Formula	Symmetry	Theory	Result
Mn2Pd4SnSb	R-3m, no. 166	r2SCAN meta-GGA	site moments (Mn) 4.21 μB; site moments (Sn) -0.04 μB
Rb3La2CeTe6	C2/m, no. 12	r²SCAN+rVV10	site moments (Ce) 1.04 μB
Hf3IrAl3Ge2	P-62m, no. 189	r2SCAN meta-GGA	site moments (Hf) 0.11 μB
Rb6PuI8	R-3, no. 148	r²SCAN+U	site moments (Pu) 5.71 μB
Ra3Am2MoO9	P-3m1, no. 164	r2SCAN meta-GGA	site moments (Am) 5.10 μB; site moments (Mo) 0.32 μB
BaEu(OH)2Cl2	P3m1, no. 156	r2SCAN meta-GGA	site moments (Eu) 6.77 μB
CsCuCoBr5	P-1	r²SCAN+U+rVV10	site moments (Co) 2.56 μB
KAgPuCl5	C2/c	r²SCAN+U	site moments (Pu) 4.72 μB